{"formula": "Ti3Si3N8", "sg": "Pm, #6", "xc": "PBE", "V/N [Å3/atom]": 12.3}
{"formula": "InNiZr2Li", "sg": "Cmmm, #65", "xc": "LAK", "density of states within about 0.2 eV of the Fermi energy [states/eV per atom]": 0.722}
{"formula": "Sb2SeTe2", "case": "sheet, ε_biax = +2% in plane", "xc": "revPBE", "remark": "doubtful", "ionization potential [eV]": 5.06}
{"formula": "PdCuIn", "sg": "P3m1", "case": "on the lattice of AuCuIn", "xc": "PBE", "remark": "doubtful", "average electron speed at the Fermi level [10⁵ m/s]": 8.372}